tetragonal LaRhPdGa$_2$ [P4/nmm], (100) facet, 4.3 Å slab by PET-OMat-S (machine-learned potential) → surface energy σ 0.99 J/m²
tetragonal Nb$_8$Ru [I4/mmm], (101) facet, 9.2 Å slab by r2SCAN+SOC (remark: doubtful: it includes the strain energy of another functional's geometry) → surface energy σ 2.63 J/m²